DFT results

rutile titanium(IV) oxide(100) surface in P4$_{2}$/mnm, 4.6 Å slab by WC (remark: doubtful: it includes the strain energy of another functional's geometry) => surface energy γ 0.8 J m⁻² [expt.: TiO2 (rutile, P42/mnm): mean surface energy = 2.2 J/m² (calorimetry)]
ZrN in P63/mmc, (10-10) surface, 5.5 Å film by DFT-PBEsol => surface energy γ 1.7 J m⁻²
NiAl2 in Immm, (001) surface, 4.0 Å film by DFT-PBEsol (remark: doubtful: it includes the strain energy of another functional's geometry) => surface energy γ 1.7 J m⁻²
AuGaSeTe(11$\bar{2}$0) surface in R3m, 8.6 Å slab by DFT-PBEsol => surface energy γ 0.1 J m⁻²
GeSnC$_{2}$(11$\bar{2}$0) surface in R3m, 3.4 Å slab by PET-OMat-S (machine-learned potential) => surface energy γ 0.7 J m⁻²
Cs$_{2}$GeI$_{6}$(111) surface in Fm$\bar{3}$m, 19.6 Å slab by DFT-PBE (remark: doubtful: it includes the strain energy of another functional's geometry) => surface energy γ 0.0 J m⁻²
nickel monoaluminide (NiAl) in Pmmn, (001) surface, 10.2 Å slab by PW91 (remark: doubtful: it includes the strain energy of another functional's geometry) => surface energy γ 1.2 J m⁻²
hcp metallic silver(0001) surface, 11.7 Å slab by DFT (LDA) (remark: doubtful: it includes the strain energy of another functional's geometry) => surface energy γ 1.2 J m⁻² [expt.: Ag (Fm-3m): mean surface energy = 1.14 J/m² (crystal-vapor)]
gallium aluminum nitride GaAlN$_{2}$ in P3m1, (11$\bar{2}$0) surface, 7.9 Å slab by SevenNet-0 (machine-learned potential) => surface energy γ 1.9 J m⁻²
intermetallic SrCa$_{5}$(100) surface in C2/m, 13.0 Å slab by PET-OMat-S (machine-learned potential) => surface energy γ 0.3 J m⁻²
Si$_{2}$CGe(11$\bar{2}$0) surface in R3m, 10.1 Å slab by DFT-r2SCAN (remark: doubtful: it includes the strain energy of another functional's geometry) => surface energy γ 0.5 J m⁻²
Zr$_{2}$CAl MAX phase(10$\bar{1}$0) surface, 11.4 Å slab by DFT-PBEsol => surface energy γ 2.4 J m⁻²